Computed values

monoclinic RuO₄ (ruthenium tetroxide) (C2/c, monoclinic), no spin by r²SCAN+rVV10 → heat of formation -0.69 eV per atom; vs measured: RuO4 (monoclinic, C2/c): formation enthalpy -240 kJ/mol (298 K)
orthorhombic NiRh₄Bi₅ (Cmcm, orthorhombic) by r²SCAN+rVV10 → heat of formation -0.05 eV per atom
tetragonal Ba₂Zn₂Be₂Mn₂As₂Te₅ (I4̄m2, tetragonal) by r²SCAN+rVV10 → density 5.63 g/cm³, E_hull (compound itself excluded from the hull) 66 meV/atom, cohesive energy 3.57 eV per atom
monoclinic HgAuTe₂ (C2/m, monoclinic) by the RPA on a second structure type (on r²SCAN's orbitals) → ΔE_RPA(chalcopyrite) 80 meV/atom, absolute RPA energy difference relative to the chalcopyrite structure 80 meV/atom
orthorhombic Cu₉Ta₁₆O₄₈ (Fmmm, orthorhombic) by r²SCAN (remark: the magnetic order is undecided) → total magnetic moment per atom 0.10 μB per atom
MnTiN (P4/nmm), double counting: fixed, bands: r2scan, kelvin: 600 by r²SCAN+DMFT at 600 K with a fixed double counting, paramagnetic → paramagnetic DMFT band gap 0.0 eV, largest screened local moment along one axis from paramagnetic DMFT 0.86 μB, maximum DMFT instantaneous local moment √⟨m_z²⟩ 2.27 μB
ZnS2 (P63/mmc) by HSE06 → calculated direct band gap 1.05 eV
monoclinic InAlSe₂S (Cc, monoclinic) by r²SCAN+rVV10 → calculated Eg 1.67 eV